Sc₅GaN₆ (C2/m, #12), +2% biaxial strain parallel to (001) by PET-MAD-S 1.6 (machine-learned potential) → total energy per atom referenced to zero strain 12.46 meV/atom, average in-plane normal stress (+ tensile, − compressive) 8.746 GPa
Cd₄HgSe₂Te₃ (R3m, #160), +3.6% uniaxial strain parallel to [112̄0] by MACE-MPA-0 (machine-learned potential) → total energy per atom referenced to zero strain 4.704 meV/atom, uniaxial stress σ (positive in tension) 1.223 GPa
MgLaNi₂Ga₂ (P3̄m1, #164), +2.4% biaxial strain parallel to (0001) by PBEsol (remark: doubtful) → total energy per atom referenced to zero strain 11.67 meV/atom
CdZn₄S₂Se₃ (Imm2, #44), -3% (100) biaxial strain, out-of-plane dimension fixed by PBEsol (remark: doubtful: two programs disagree under PBEsol) → total energy per atom referenced to zero strain 20.75 meV/atom
Sr₃GeO (Pnma, #62), +2.4% axial strain along [010] at fixed cross-section by PET-OMat-S+D3(BJ) (machine-learned potential) → total energy per atom referenced to zero strain 3.793 meV/atom, uniaxial stress σ (positive in tension) 1.946 GPa
Sr₃RuFe₂O₉ (P3̄m1, #164), +1% (112̄0) biaxial strain, out-of-plane dimension fixed by PET-OMat-S (machine-learned potential) → total energy per atom referenced to zero strain 2.287 meV/atom, average in-plane normal stress (+ tensile, − compressive) 2.887 GPa
RhNi₇ (Fm3̄m, #225), -2.4% (001) biaxial strain, out-of-plane dimension fixed by LDA → total energy per atom referenced to zero strain 22.32 meV/atom, average in-plane normal stress (+ tensile, − compressive) -15.09 GPa
SrAg₃Al₂ (P6/mmm, #191), -1.5% uniaxial strain parallel to [0001] by r²SCAN (remark: doubtful) → total energy per atom referenced to zero strain 1.937 meV/atom